DFT results

SnCdSeTe in P63mc, no. 186 (lattice fixed to that of SnZnSeTe) was studied in HSE, where its theoretical minimum direct band gap equals 1.152 eV and its direction-averaged hole mass mh (harmonic mean) equals 0.339 mₑ. Within SOGGA, Ca2Lu2O5 in P4/mmm is found to have a theoretical minimum direct band gap of 1.648 eV. Within vdW-DF2, C16H4Br4N4 in P-1 (+1.2% biaxial strain in the (100) plane) is found to have a theoretical minimum direct band gap of 1.656 eV. Within GW (G0W0 from PBE), CSe2 (carbon diselenide) in Pa-3, no. 205 (pressure: 2 GPa) is found to have a theoretical minimum direct band gap of 3.660 eV. Within r2SCAN+rVV10, CuNCO in Cm, no. 8 (uniaxial strain ∥ [010]: +3.6%, transverse dimensions constant) is found to have a theoretical minimum direct band gap of 2.777 eV. YScO3 (yttrium orthoscandate) in Pmn21, no. 31 was studied in HSE, where its theoretical minimum direct band gap equals 3.826 eV and its direction-averaged hole mass mh (harmonic mean) equals 2.044 mₑ. Within HSE06+D3, C13H10N4Te5 in C2, no. 5 ((010) biaxial strain, ε∥ = +1.5%, ε⊥ = 0) is found to have a theoretical minimum direct band gap of 2.076 eV. Within HSE, BaHfNb2O8 (barium hafnium niobium oxide) in P-3m1, no. 164 is found to have a theoretical minimum direct band gap of 6.022 eV.